orthorhombic-phase (100) Hf0.5Zr0.5O2 on top of a-SiO2, Hf atom (bonded to 6 O at 1.96 to 2.82 Å and 1 H at 1.98 Å; bonded to the added H; 1.3 Å into the orthorhombic Hf0.5Zr0.5O2 from the interface) at an O vacancy with added H (charge +1; 0.4 Å into the orthorhombic Hf0.5Zr0.5O2 from the interface) in a stack by HSE06 ΔSCF (remark: atoms' shifts narrowly missed their lab check; one small model of the interface; the alloy is an ordered stand-in; includes a wider rearrangement of the stack; the frozen core made Hf's shifts 21% too large in test molecules) → Hf 4f core-level shift vs. the average line in pristine orthorhombic Hf0.5Zr0.5O2 -0.03 eV
diamond-cubic Ge in Fd-3m, N on Ge's site next to Sn on Ge's site, at the measured lattice, charge +1, C3v symmetry, local vibrational mode: the highest of 2 by DFT-PBEsol → harmonic vibrational frequency (64-site supercell, single k-point) 415 cm^-1
hafnon (HfSiO4), complex formed by a P dopant on a Si site and a vacant Si site, charge 0, spin 1/2, about C1 symmetry, nucleus: Hf with 8 O at 1.94 to 2.39 Å, 4.29 Å from the atom with the most spin by DFT-HSE06 (remark: the isotropic part lacks core polarization) → A_iso(¹⁷⁷Hf) 6.08 MHz, ¹⁷⁷Hf anisotropic hyperfine parameter b (A∥ = a + 2b) 0.60 MHz
Si(100)(2×1) with H–Si–Si–H dimers after replacement of H by I to a coverage of 6.8 × 10¹⁴ atoms/cm², recoil ejection of I from the surface, PKA: outermost I with 1 I–Si bond to the surface, E_PKA = 3.732 eV, direction: outward normal, cell: 1.18 nm², temperature: 0 K, one trajectory by r2SCAN molecular dynamics → potential energy change at 23.62 fs 0.63 eV, potential energy change at 47.47 fs 1.38 eV, potential energy change at 79.26 fs 2.27 eV, potential energy change at 122.98 fs 2.82 eV, potential energy change at 174.65 fs 2.65 eV
intermetallic RuTi in Pm-3m, No. 221, vacancy-mediated Cd diffusion, replacing ruthenium, with a ruthenium-site vacancy as its partner by PBEsol on r2SCAN geometries (remark: not checked against measurements) → E_b(solute–vacancy), with E_b > 0 for attraction 0.09 eV
aqueous [Rh(NH3)2(H2O)4]³⁺, octahedral, singlet by ωB97M-V/SMD//B3LYP-D4 with 12 explicit outer waters → combined IAO charge of all outer-sphere H2O molecules 0.71 e
hexagonal GaN, complex formed by a Li dopant on a Ga site and a Zn dopant on a Ga site, charge -1, spin 1, about Cs symmetry, nucleus: Li with 4 N at 1.94 to 2.28 Å, part of the defect, 2.28 Å from the atom with the most spin by r2SCAN on HSE06 geometries → isotropic HFCC of ⁷Li -6.36 MHz, dipolar HFCC A_dip of ⁷Li (A∥ = A_iso + 2A_dip) -1.47 MHz, nuclear quadrupole coupling constant of lithium-7 0.33 MHz, net unpaired spin inside the atomic Voronoi polyhedron 0.053 electrons
reaction Si3H8* → SiH3SiH2* + SiH3* on Si-terminated NiSi2(111) whose surface already holds 5.2 CH2CHCH2 per nm², 1.15 nm² surface supercell by harmonic transition-state theory on optB88-vdW//rev-vdW-DF2 (remark: the same calculation in rev-vdW-DF2 missed its lab check on clean surfaces' barriers; the surface itself rearranges; the layer has a lower arrangement that the search missed; the search may have missed a lower arrangement of the layer; no saddle, and the path may rise further) → log10 k_f(200 °C) in s⁻¹ -16.6, log10 k_f(300 °C) in s⁻¹ -11.1, log10 k_f(400 °C) in s⁻¹ -7.3
H3PO4-mediated W–O bond scission in the WO3 model cluster WO2(OH)-OWO2OH in water, no further explicit solvent waters, etchant at 1 M, metal binds the new group first by ωB97M-V/SMD//B3LYP-D4 (remark: this method missed its lab check; rough, as its top isn't a saddle; the metal has fewer neighbors than in many solids, so may react far more easily than its film; the metal may hold too few waters; ωB97M-V's barriers on metals are below measured ones; forms with a further bridge, which can be much lower, were left out) → ΔG‡(25 °C, largest rise from reactants or any earlier minimum) 31.7 kJ/mol, log10 of the per-bond transition state theory rate in s⁻¹ at 25 °C in 1 M etchant 7.2
anatase (TiO2), Cu dopant on a Ti site, total magnetic moment 2 μB for q = -1 and 1 μB for q = -2 by DFT-HSE06 → double acceptor level (-2/-1) above E_v 1.64 eV, double acceptor level (-2/-1) below E_c 2.04 eV
tungsten silicide (WSi2) in I4/mmm, No. 139, He bound to the Si vacancy, He with 9 Si and 5 W neighbors by DFT-r2SCAN → ħω_min of the three He normal modes (frozen host) 58 meV, energy quantum of the second-highest of the three localised helium vibrations with the host held fixed 58 meV, highest of the three localised-mode energies of helium (frozen host) 86 meV
Be-doped AlSb (F-43m, 2.7×10²⁰ cm⁻³, 1.56% of Al sites substituted), periodic impurity array (q = 0), undoped r2SCAN+rVV10 latt. params., w/o SOC by DFT-r2SCAN (remark: not checked against measurements) → free-hole-to-acceptor ratio p/N_A 1